DFT results

We ran r²SCAN+rVV10 on the polar Pca2₁ phase of Hf₀.₅Zr₀.₅O₂ with 6.25 cat.% Sb and compensating vacancies on 1.56% of O sites (cell and ions relaxed to zero stress, single Hf₁₅Zr₁₅Sb₂O₆₃ SQS cell) and found that its Z*(Sb), mean is 4.46 e, its Z*(Hf), mean is 5.27 e, its Z*(Zr), mean is 5.34 e and its Z*(O), mean is -2.67 e.
We ran r²SCAN+rVV10 on polar orthorhombic (Pca21) ZrO2 with Sb on 18.8% of the cation sites and compensating vacancies on 4.69% of the O sites (stress-free, one quasi-random Zr26Sb6O61 cell) and found that its Z*(Sb), mean is 4.29 e, its Z*(Zr), mean is 5.42 e and its Z*(O), mean is -2.73 e.
We ran r²SCAN+rVV10 on the polar Pca2₁ phase of HfO₂ with 18.8 cat.% Sb and compensating vacancies on 4.69% of O sites (cell and ions relaxed to zero stress, single Hf₂₆Sb₆O₆₁ SQS cell) and found that its Z*(Sb), mean is 4.28 e, its Z*(Hf), mean is 5.25 e and its Z*(O), mean is -2.66 e.